r²SCAN on HSE06 geometries predicts that Ge on Si's site next to Zr on Si's site in alpha-quartz SiO2 (space group P3221) (charge -1, spin 1/2, about C1 symmetry, nucleus: O with 2 Si at 1.61 to 1.62 Å, 3.2 Å from the atom with the most spin) (remark: a lower, rearranged state exists; in a test radical the isotropic part was over 25% off the all-electron value) has a ¹⁷O Fermi contact term of -10.7 MHz and a ¹⁷O anisotropic hfi parameter (A∥ − a)/2 of -1.25 MHz.